Computed values

compound & symmetry & case & method & mean density of states in a window of roughly ±0.2 eV centred on E$_F$ [states/eV per atom] \\
\hline
famatinite-type Cu$_3$SbSe$_4$ (100) & - & 8.6 Å film & DFT-PBE & 0.710 \\
MoReS$_4$ & #51 & isolated sheet, 1 layer & PBE+D3(BJ) & 0.510 \\
tungsten digermanide (001) & #139 & 12.3 Å film & PW91 & 0.697 \\
PtPdSi (100) & #119 & 10.1 Å film & vdW-DF-cx & 0.363 \\
TiIrO$_4$ (010) & #65 & 6.5 Å film & DFT-PBE & 0.640 \\
tetragonal palladium(II) fluoride (100) & - & 7.2 Å film & vdW-DF-cx & 0.788 \\
ordered Hf$_{0.5}$Ti$_{0.5}$Si & #11 & - & DFT-r2SCAN & 0.241 \\
TiNiCu & I4mm & (110) surface, 10.8 Å film & DFT (LDA) & 0.601 \\